First-principles data

monoclinic HfO2 [P21/c], Rh on Hf's site, net spin 3 μB at charge +2 and 2 μB at charge +1 / HSE06 (remark: the same atoms are lower as another defect; the spin is unsure; the host also self-traps holes; from an extrapolated curve; such barriers missed their lab check, and real ones can be far lower) / activation barrier for capture of a hole at charge +1, Marcus model: 0.12 eV
CH3-functionalized a-SiO2 with 4.1 Si-CH3 sites per nm², Cl atom (bonded to Si of the surface) of reacted BCl3 (split into CH3BCl2 (with CH3 from the slab, with no bond to the surface) and Cl (on Si)), θ = 0.69 nm⁻² / PBEsol ΔSCF on r2SCAN+rVV10 geometries (remark: not checked against measurements; one small patch, and a learned potential made the glass; other products may be lower) / Cl 2p3/2 BE shift (reference: Cl attached to B in BCl3 vapor): -2.03 eV
GaN [P63mc], Mn on Ga's site at the threading edge (a-type) dislocation, Burgers vector 1/3⟨11-20⟩, line along [0001], glide plane (1-100), core structure: 5/7 ring, one defect per 10.4 Å of line / HSE06 on r2SCAN geometries (remark: the same calculation in r2SCAN missed its lab check in Si) / defect–dislocation interaction energy, attraction counted as positive, Fermi energy 1.6 eV above the valence band edge: 1.20 eV / defect–dislocation interaction energy, attraction counted as positive, Fermi energy 2.8 eV above the valence band edge: 0.94 eV
reaction Al(dmap)Cl2* → Al(dmap)Cl* + Cl* on Al/Ni-terminated NiAl(110), dmap: 1-dimethylamino-2-propoxide / r2SCAN+rVV10//rev-vdW-DF2 (remark: the same calculation in rev-vdW-DF2 missed its lab check; the saddle has no imaginary mode on a rigid slab; the top lies below the separated reactants or products) / transition-state level on the energy profile, with the gas-phase reactant as zero: -1.87 eV
Be-doped tetragonal (P42/nmc) Hf0.5Zr0.5O2 with Be on 3.12% of cation sites and compensating vacancies on 1.56% of O sites, film constrained in plane to the (001) net of the polar phase, biaxially strained by 0%, own lowest-energy orientation, alloy modeled by one Zr16Hf15BeO63 SQS / r2SCAN+rVV10 (remark: the tetragonal cell is distorted, and is tetragonal only on average) / mean Z* of Be: 2.02 e / mean Z* of Hf: 5.22 e / mean Z* of Zr: 5.32 e / mean Z* of O: -2.63 e
HCOOH on Rh(111) / rev-vdW-DF2 (remark: this method missed its lab check on binding energies; some starts fell apart, so it may be short-lived) / adsorption Gibbs free energy ΔG_ads(T, p) at T = 200 °C and p = 10 Pa, harmonic approximation: 0.46 eV / adsorption Gibbs free energy ΔG_ads(T, p) at T = 300 °C and p = 10 Pa, harmonic approximation: 0.70 eV / adsorption Gibbs free energy ΔG_ads(T, p) at T = 400 °C and p = 10 Pa, harmonic approximation: 0.94 eV
substitutional Mo at the Si site 4.2 Å below the Ru/Si-terminated CsCl-type RuSi(110) surface / BEEF-vdW on rescaled rev-vdW-DF2 geometries (remark: the same calculation in rev-vdW-DF2 missed its lab check on pure metals) / reaction energy ΔE for host + Mo(s) → Mo-substituted host + Si(s): 2.19 eV
Cl substituting for Si at the (114)[1-10] symmetric tilt grain boundary in C11b MoSi2, one solute atom per 0.81 nm² / PBEsol (remark: not checked against measurements; the fracture surfaces are metastable) / free-surface minus interface segregation energy per solute atom (Rice-Wang, negative = embrittling), with the most stable site on either fracture surface: -3.78 eV